Calculated properties

In₃AlAs₄ (P3m1); DFT-PBEsol; computed gap between filled and empty levels 0.049 eV
AgZnInSe₃ (Cm); r²SCAN+D3(BJ)-ATM (remark: doubtful: it includes the strain energy of another functional's geometry); formation energy -0.60 eV per atom